Computed values

Within r2SCAN+rVV10, indium gallium oxide glass (Ga/(In+Ga) = 0.19) (remark: a learned potential made the glass) is found to have a ρ of 6.66 g cm⁻³.

Within r2SCAN+rVV10, Ag0.05Sb0.45Se0.5 glass (remark: a learned potential made the glass) is found to have a ρ of 5.50 g cm⁻³.

Within r2SCAN, glassy Fe0.71Ti0.1B0.19 (remark: a learned potential made the glass) is found to have a ρ of 6.996 g cm⁻³, a mean coordination number ⟨r⟩ of 12.135, a mean nearest-neighbour bond distance of 2.503 angstrom and an energy of formation from the elements of -0.032 eV/atom.

Within r2SCAN, amorphous Fe75B15W10 (remark: a learned potential made the glass) is found to have a ρ of 9.05 g cm⁻³.

amorphous Ge22Ga12Si8Se38.3S19.7 was studied in a learned potential, where its ρ equals 3.917 g cm⁻³, its number density of atoms equals 37.363 atoms/nm³ and its average coordination equals 2.932.

Within r2SCAN+rVV10, amorphous Hf oxynitride with 35% N (remark: a learned potential made the glass) is found to have a ρ of 10.0 g cm⁻³.

Ta0.53Bi0.47O2.03 glass was studied in r2SCAN+rVV10 (remark: a learned potential made the glass), where its ρ equals 8.28 g cm⁻³.

amorphous Zr45Hf34Y21 oxynitride with 8% N was studied in r2SCAN+rVV10 (remark: a learned potential made the glass), where its ρ equals 6.84 g cm⁻³.

Within r2SCAN+rVV10, Ga0.13Se0.87 glass (remark: a learned potential made the glass) is found to have a ρ of 4.384 g cm⁻³, an elastic modulus of 16.342 GPa, a mean coordination number ⟨r⟩ of 2.362, a mean nearest-neighbour bond distance of 2.388 angstrom and an energy of formation from the elements of -0.123 eV/atom.

Within r2SCAN+rVV10, Sn0.52Zn0.48Ox glass (remark: a learned potential made the glass) is found to have a ρ of 6.19 g cm⁻³.

As0.35Te0.6Se0.05 glass was studied in r2SCAN+rVV10 (remark: a learned potential made the glass), where its ρ equals 5.335 g cm⁻³, its elastic modulus equals 18.751 GPa, its mean coordination number ⟨r⟩ equals 2.443, its mean nearest-neighbour bond distance equals 2.658 angstrom and its energy of formation from the elements equals 0.107 eV/atom.

Within r2SCAN+rVV10, In0.79W0.13Si0.08O1.73 glass (remark: a learned potential made the glass) is found to have a ρ of 6.55 g cm⁻³.

Si0.56B0.34Mg0.1O1.73 glass was studied in r2SCAN+rVV10 (remark: a learned potential made the glass), where its ρ equals 2.142 g cm⁻³, its elastic modulus equals 48.293 GPa, its mean coordination of the cations equals 3.710, its mean nearest-neighbour bond distance equals 1.600 angstrom and its energy of formation from the elements equals -2.810 eV/atom.

Within r2SCAN+rVV10, amorphous Hf68Ti32 oxide (remark: a learned potential made the glass) is found to have a ρ of 7.771 g cm⁻³, an elastic modulus of 140.418 GPa, a mean coordination of the cations of 6.182, a mean nearest-neighbour bond distance of 2.061 angstrom and an energy of formation from the elements of -3.593 eV/atom.

Ge0.23Sb0.22Te0.192Se0.358 glass was studied in a learned potential, where its ρ equals 5.141 g cm⁻³, its number density of atoms equals 32.153 atoms/nm³ and its average coordination equals 2.870.

Sn0.57Ga0.34Ge0.09O1.83 glass was studied in r2SCAN+rVV10 (remark: a learned potential made the glass), where its ρ equals 6.093 g cm⁻³, its elastic modulus equals 119.592 GPa, its mean coordination of the cations equals 5.493, its mean nearest-neighbour bond distance equals 2.006 angstrom and its energy of formation from the elements equals -1.809 eV/atom.